Simulation summary

Cu(111) clean surface, reaction AlMe2* → AlMe* + Me* (further dissociation; following AlMe3 → AlMe2* + Me*; the grafted Al is bonded to three Cu of the surface), 0.88 nm² cell by transition-state theory on r2SCAN+rVV10 (remark: not checked against measurements) => log10 of the rate constant of crossing the barrier in s⁻¹ (100 °C) 5.2, log10 of the rate constant of crossing the barrier in s⁻¹ (200 °C) 6.6, log10 of the rate constant of crossing the barrier in s⁻¹ (300 °C) 7.5, log10 of the rate constant of crossing the barrier in s⁻¹ (400 °C) 8.1